Within PBEsol, a neutral vacancy on the Pd sublattice (VPd) (4-fold site) in SrPd2GaSn [P4/nmm, #129] (30-atom cell) is found to have a density of states within about 0.4 eV of the Fermi level of 0.547 states/eV per atom. W2VMoS2Te5Se [P1, #1] was studied in rev-vdW-DF2, where its density of states within about 0.4 eV of the Fermi level equals 0.467 states/eV per atom and its energy of mixing from W2Mo2S2Te5Se and W2V2S2Te5Se in the Cm structure equals 4.366 meV/atom. W5MoAl2 [P-4m2] was studied in HSE06, where its density of states within about 0.4 eV of the Fermi level equals 0.329 states/eV per atom. An Y dopant on a Eu site (YEu) in melilite-type Eu2MgSi2O7 (1 in 8) was studied in HSE06, where its density of states within about 0.4 eV of the Fermi level equals 0.051 states/eV per atom, its spin polarisation near the Fermi level equals 24.56 %, its net spin moment of the cell equals 49.44 μB and its largest spin moment on one atom equals 6.894 μB. Within LDA, a Cd dopant on an Au site (CdAu) in Y2Rh3Au [R-3m, #166] (1 in 4) is found to have a density of states within about 0.4 eV of the Fermi level of 0.809 states/eV per atom. A neutral Au vacancy in La2AuCu2 [P4/mbm] (30-atom cell) was studied in r2SCAN+SOC, where its density of states within about 0.4 eV of the Fermi level equals 0.745 states/eV per atom. Within HSE06, LaNiCu2 [P63/mmc, #194] is found to have a density of states within about 0.4 eV of the Fermi level of 0.511 states/eV per atom. Within r2SCAN+rVV10, neutral antisite Ni on the Ge sublattice (NiGe) in Mn2Ni3Ge [R-3m, #166] (24-atom cell) is found to have a density of states within about 0.4 eV of the Fermi level of 0.643 states/eV per atom, a spin polarisation near the Fermi level of -33.45 %, a net spin moment of the cell of 37.29 μB and a largest spin moment on one atom of 4.033 μB. Mg19AlPd8Cu4 [Cm] was studied in r2SCAN, where its density of states within about 0.4 eV of the Fermi level equals 0.319 states/eV per atom. A Se dopant on a Sb site (SeSb) (site 3 of 3) in Ga4AlSb5 [F222, #22] (1 in 15) was studied in PBEsol, where its density of states within about 0.4 eV of the Fermi level equals 0.385 states/eV per atom. Within AM05, Ta6CrGa [Pm-3] is found to have a density of states within about 0.4 eV of the Fermi level of 0.827 states/eV per atom, a spin polarisation near the Fermi level of -11.44 % and a largest spin moment on one atom of 1.229 μB. Within PBEsol, a Ga dopant on an In site (GaIn) in La4InTe3 [I4/mmm, #139] (1 in 4) is found to have a density of states within about 0.4 eV of the Fermi level of 0.518 states/eV per atom. Within HSE06, I substituting for Te (site 1 of 3) in Hf5Te8 [C2/m] (1 in 16) is found to have a density of states within about 0.4 eV of the Fermi level of 0.370 states/eV per atom. Within WC, Pt7Zn2 [P-31m] is found to have a density of states within about 0.4 eV of the Fermi level of 0.723 states/eV per atom. A neutral vacancy on the Sn sublattice (VSn) (site 4 of 4) in Sn5Ge7 [P2, #3] (24-atom cell) was studied in r2SCAN, where its density of states within about 0.4 eV of the Fermi level equals 0.248 states/eV per atom. Mg2ZnHgF4 [P2/m] was studied in mBEEF, where its density of states within about 0.4 eV of the Fermi level equals 0.106 states/eV per atom. Within HSE06, Pd5S2 [P-1, #2] is found to have a density of states within about 0.4 eV of the Fermi level of 0.383 states/eV per atom. Within PBEsol+D3(BJ), a S dopant on a Se site (SSe) in In3Se2 [R-3m, #166] (1 in 14) is found to have a density of states within about 0.4 eV of the Fermi level of 0.267 states/eV per atom. Ru6RhAl7 [P4/mmm, #123] was studied in HSE06, where its density of states within about 0.4 eV of the Fermi level equals 0.532 states/eV per atom. A Pt dopant on a Ru site (PtRu) (site 1 of 4) in Ru4Rh [P-3m1, #164] (4.17% Pt) was studied in PBEsol, where its density of states within about 0.4 eV of the Fermi level equals 0.935 states/eV per atom. Within HISS, a neutral N-on-C antisite in Zr7C2N5 [P-1] (28-atom cell) is found to have a density of states within about 0.4 eV of the Fermi level of 0.246 states/eV per atom. An In dopant on a Mg site (InMg) in SrMg2PtGe [I4mm, #107] (1 in 10) was studied in optB88-vdW, where its density of states within about 0.4 eV of the Fermi level equals 0.431 states/eV per atom. Within PBEsol, Sc4Ge2Sb [I-42d] is found to have a density of states within about 0.4 eV of the Fermi level of 0.735 states/eV per atom. A Zn dopant on a Ga site (ZnGa) in Sc10Ga3As3 [P-62m, #189] (1 in 6) was studied in r2SCAN, where its density of states within about 0.4 eV of the Fermi level equals 0.682 states/eV per atom. Within rVV10, a Sb dopant on a S site (SbS) (site 2 of 7) in TaW3S7Se [Cm, #8] (1 in 14) is found to have a density of states within about 0.4 eV of the Fermi level of 0.427 states/eV per atom. Sc2S [P4/nmm] was studied in r2SCAN, where its density of states within about 0.4 eV of the Fermi level equals 0.708 states/eV per atom. Within BLYP, Ca2Pt4AgGa3 [P-4m2] is found to have a density of states within about 0.4 eV of the Fermi level of 0.371 states/eV per atom. Within optB88-vdW, a neutral vacancy on the Co sublattice (VCo) (site 1 of 2) in RuCo2CuAl4 [P4/mmm, #123] (32-atom cell) is found to have a density of states within about 0.4 eV of the Fermi level of 0.347 states/eV per atom. Cu substituting for Mn (8-fold site) in Mn3Al4 [I4/mmm] (1 in 15) was studied in PBEsol, where its density of states within about 0.4 eV of the Fermi level equals 0.708 states/eV per atom, its spin polarisation near the Fermi level equals -21.07 %, its net spin moment of the cell equals 2.391 μB and its largest spin moment on one atom equals 0.776 μB. A W dopant on a Nb site (WNb) (site 1 of 5) in Nb14ZnSn [P4/mmm, #123] (1 in 28) was studied in HSE06, where its density of states within about 0.4 eV of the Fermi level equals 0.821 states/eV per atom. Within r2SCAN, CoPdNiSi6 [P3m1, #156] (remark: doubtful) is found to have a density of states within about 0.4 eV of the Fermi level of 0.177 states/eV per atom. Ti4SiC2As [P-6m2, #187] was studied in mBEEF, where its density of states within about 0.4 eV of the Fermi level equals 0.444 states/eV per atom.